Computed values

formula & symmetry & system & functional & remark & result & experiment \\
\hline
CdZn4Se2Te3 & R3m & - & DFT-r2SCAN & without LO-TO splitting & top zone-centre optical mode 228 cm^-1 & - \\
Mg3NbSbO8 & R3m & - & DFT (LDA) & doubtful & orientationally averaged effective hole mass (harmonic average) 1.258 m0 & - \\
Cs3K2AuSb2 (cesium potassium gold antimonide) & #166 & +2.4% equibiaxial strain in (0001) & DFT-PBEsol & - & volume 41.4 Å^3/atom & - \\
Si & #206 & -0.5% equibiaxial strain in (111) & DFT (LDA) & - & strain energy 0.591 meV/atom; mean in-plane stress (negative in compression) -1.013 GPa & - \\
ordered Al0.25In0.75P0.25As0.25Sb0.5 & #8 & - & MACE-MPA-0 (machine-learned potential) & - & VRH shear modulus G 19.52 GPa; Young's modulus (Voigt–Reuss–Hill average) 51.59 GPa; highest phonon frequency at q = 0 for the cell used in the calculation 312.0 cm^-1; formation energy referenced to the Cm phases of In4PAsSb2 and Al4PAsSb2 25.82 meV/atom; Poisson's ratio νH in the Hill approximation 0.321; hardness (Vickers, empirical estimate) 2.948 GPa & - \\
CsRbV2N4 & F-43m & - & DFT-HSE06 & - & theoretical smallest direct gap 1.329 eV & - \\
In3Ga2B2P7 & #160 & - & DFT-PBEsol & - & softest optical mode frequency at q = 0 (negative if unstable) 37.37 cm^-1 & - \\
Hf3S5Te & #157 & - & DFT (LDA) & - & volume 22.6 Å^3/atom & - \\
Mg2CdBN3 & #194 & - & SevenNet-0 (machine-learned potential) & - & softest optical mode frequency at q = 0 (negative if unstable) 33.12 cm^-1 & - \\
Ag3AsSe4 & #215 & -2.4% (111) biaxial strain, out-of-plane dimension fixed & DFT-HSE06 & doubtful & theoretical smallest direct gap 0.693 eV & - \\
SnSTe & #12 & +0.8% equibiaxial strain in (100) & r²SCAN+rVV10 & - & lattice constant a 13.24 Å; lattice constant b 3.899 Å; cell length c 6.770 Å; mass per unit volume 5.317 g/cc; mean nearest-neighbour distance 2.717 Å; d_min(Sn–first shell) 2.624 Å & - \\
KIrS2 & R3m & - & PET-OMAD-S+D3(BJ) (machine-learned potential) & - & VRH shear modulus G 41.95 GPa; Young's modulus (Voigt–Reuss–Hill average) 107.7 GPa; C11 166.2 GPa; C12 72.72 GPa; C13 47.35 GPa; C33 105.6 GPa & - \\
intermetallic Y3ZnAlIn & #139 & - & PET-OMat-S (machine-learned potential) & - & VRH shear modulus G 30.76 GPa; Young's modulus (Voigt–Reuss–Hill average) 78.88 GPa; highest phonon frequency at q = 0 for the cell used in the calculation 227.6 cm^-1; formation energy referenced to the P4/mmm phases of Y3ZnAl2 and Y3ZnIn2 11.88 meV/atom; Poisson's ratio νH in the Hill approximation 0.282; longitudinal acoustic velocity (polycrystalline average) 4.338 km/s & - \\
Na2H2SSe & Pm & - & DFT-r2SCAN & - & CBM effective mass 0.33 m0 & - \\
ordered Hf0.75Ti0.25Se2 & #1 & - & DFT-r2SCAN & - & mass per unit volume 7.382 g/cc; mean nearest-neighbour distance 2.625 Å; lattice constant a 6.349 Å; lattice constant b 6.598 Å; cell length c 6.606 Å; average distance between Hf and its 7 nearest neighbours 2.725 Å & - \\
intermetallic NbZn2Ga & #123 & - & DFT-PBEsol & - & N(E) within ~0.2 eV of EF 0.215 states/eV per atom; mean Fermi velocity ⟨vF⟩ 7.307 10⁵ m/s; VRH shear modulus G 88.64 GPa; Young's modulus (Voigt–Reuss–Hill average) 220.3 GPa; C11 251.2 GPa; C12 97.37 GPa & - \\
ordered Ge0.3Si0.7 & #160 & - & MACE-MPA-0 (machine-learned potential) & - & VRH shear modulus G 45.49 GPa; Young's modulus (Voigt–Reuss–Hill average) 115.1 GPa; C11 153.2 GPa; C12 52.56 GPa; C13 41.24 GPa; C33 158.4 GPa & - \\
CoAlGe (cobalt aluminum germanide) & #129 & +1% equibiaxial strain in (110) & DFT-HSE06 & - & volume 14.4 Å^3/atom & - \\
Ba4Hf3O10 (barium hafnium oxide) & #139 & - & DD-r²SCANH+SOC & - & theoretical Eg 6.18 eV & - \\
intermetallic Fe2Pd3Cu & #123 & with the lattice vectors of Fe2Pd3Au & DFT-r2SCAN & - & softest optical mode frequency at q = 0 (negative if unstable) 64.81 cm^-1 & - \\
LiAgAl2Te2Se2 & #5 & - & BEEF-vdW & - & formation enthalpy -0.67 eV atom⁻¹ & - \\
KAlTe2 (potassium aluminum telluride) & #140 & - & DFT-HSE06 & - & volume 32.9 Å^3/atom & - \\
Cd4SnS5 (cadmium tin sulfide) & #139 & P = 1 GPa & DFT-PBEsol & - & N(E) within ~0.2 eV of EF 0.131 states/eV per atom & - \\
SrTa2O6 (strontium tantalum oxide) & #12 & with the lattice vectors of CaTa2O6 & DFT-PBEsol & - & theoretical Eg 4.08 eV & unstrained SrTa2O6 (phase not stated): band gap = 4.4 eV (powder) \\
intermetallic BaAuZn2 & #160 & - & OFR2 & - & N(E) within ~0.2 eV of EF 0.532 states/eV per atom; mean Fermi velocity ⟨vF⟩ 5.675 10⁵ m/s & - \\
intermetallic TiNbAu & #129 & - & DFT-PBEsol & - & N(E) within ~0.2 eV of EF 0.909 states/eV per atom; VRH shear modulus G 56.63 GPa; Young's modulus (Voigt–Reuss–Hill average) 152.7 GPa; C11 225.0 GPa; C12 127.6 GPa; C13 139.1 GPa & - \\
intermetallic Hf2WAl3 & #166 & uniaxially strained by +3% along [0001] & r²SCAN+SOC & - & volume 17.7 Å^3/atom & - \\
intermetallic SrMgAl4 & #65 & - & BEEF-vdW & - & theoretical Eg 0.00 eV & - \\
KHClI & Pm & at 2 GPa & DFT-r2SCAN & - & ε(0) 9.4 & - \\
ordered Cd0.75Hg0.25SbAs & #160 & +1.5% equibiaxial strain in (0001) & DFT-PBEsol & - & softest optical mode frequency at q = 0 (negative if unstable) 30.91 cm^-1 & - \\
intermetallic YAgAl & #189 & - & DFT-PBEsol & - & bulk resistivity at room temperature 39.8 μΩ cm & - \\
HgInPTe & #160 & - & DFT (LDA) & - & volume 29.0 Å^3/atom & - \\